Simulation summary

reaction Ru(C6H6)(chd)* → Ru(C6H6)* + chd* on Ru(0001) precovered with 7.5 O per nm², 1.59 nm² cell, chd: 1,3-cyclohexadiene; harmonic transition-state theory on r²SCAN+rVV10//rev-vdW-DF2 (remark: the same calculation in rev-vdW-DF2 missed its lab check on clean surfaces' barriers; may be too fast, as any rise to the separated fragments isn't counted); base-10 logarithm of the forward reaction rate constant in s⁻¹ at 200 °C -25.8; base-10 logarithm of the forward reaction rate constant in s⁻¹ at 300 °C -19.0; base-10 logarithm of the forward reaction rate constant in s⁻¹ at 400 °C -14.3; log10 of the reactive sticking probability at 300 °C, assuming no blocking by the layer -21.6
CH2CH(ads) → C2H2(ads) + H(ads) on the Mo(110) surface; harmonic transition-state theory on r²SCAN+rVV10//rev-vdW-DF2 (remark: the same calculation in rev-vdW-DF2 missed its lab check on barriers; the saddle is mainly another motion than the bond's breaking); base-10 logarithm of the forward reaction rate constant in s⁻¹ at 200 °C 12.5; base-10 logarithm of the forward reaction rate constant in s⁻¹ at 300 °C 12.5; base-10 logarithm of the forward reaction rate constant in s⁻¹ at 400 °C 12.5; log10 of the reverse rate coefficient in s⁻¹ per surface site at 300 °C, for unit coverages of the reacting species 1.3
the reaction cyclo[CH(O)CHCH2CH2CHCH]* + O* → cyclo[CH(O)CHCH2CHCHCH]* + OH* on Rh(211); harmonic transition-state theory on rev-vdW-DF2 (remark: this method missed its lab check on barriers); log10 k_fwd (s⁻¹ per site, unit coverages) at 200 °C 3.8; log10 k_fwd (s⁻¹ per site, unit coverages) at 300 °C 5.4; log10 k_fwd (s⁻¹ per site, unit coverages) at 400 °C 6.5; log10 of the reverse rate coefficient in s⁻¹ per surface site at 300 °C, for unit coverages of the reacting species -0.6
the reaction Ir(acac)3* + O* → Ir(acac)2* + CH3C(O)2CHC(CH3)O* on Ir(211), acac: acetylacetonate; harmonic transition-state theory on optB88-vdW//rev-vdW-DF2 (remark: the same calculation in rev-vdW-DF2 missed its lab check on barriers; the path may rise further; only an estimate, as no saddle converged; further bonds break past the saddle); log10 k_fwd (s⁻¹ per site, unit coverages) at 200 °C -12.0; log10 k_fwd (s⁻¹ per site, unit coverages) at 300 °C -7.7; log10 k_fwd (s⁻¹ per site, unit coverages) at 400 °C -4.7; log10 of the reverse rate coefficient in s⁻¹ per surface site at 300 °C, for unit coverages of the reacting species -23.6